First-principles data

formula  space group  system  functional  lowest Γ-point phonon frequency excluding acoustic modes (imaginary reported as negative) [1/cm]  lattice thermal conductivity at 300 K, averaged over x, y and z [W m-1 K-1]  average lattice thermal conductivity of the isotopically pure crystal at 300 K [W m-1 K-1]
ordered In0.5Ga0.5BN2  I-42m, #121  (110)-plane biaxial strain: +1.6%  PBEsol  198.2  26.74  27.10